defect complex V_O + 2 H near the heterointerface of a monoclinic HfO2(001) film on amorphous SiO2 (interface 1, 2.5 Å deep in the monoclinic HfO2) was studied in HSE06 (remark: one site in one model; this method missed its lab check), where its transition level above valence band of monoclinic HfO2 (+2/0) equals 3.65 eV and its transition level above valence band of monoclinic HfO2 (0/-2) equals 5.20 eV.